Calculated properties

Q: What does DD-PBE0 give for hydrogen interstitial defect in amorphous In-Sn-Zn oxide of metal composition In:Sn:Zn = 3:1:2 (remark: a learned potential made the glass; not checked against measurements; some of its traps are shallow in r2SCAN, and may ionise in a larger cell)?
A: The standard deviation over sites of the transition level (+1/-1) is 0.15 eV and the standard deviation over sites of the transition level (+1/-1, after any downhill hop at each charge) is 0.14 eV.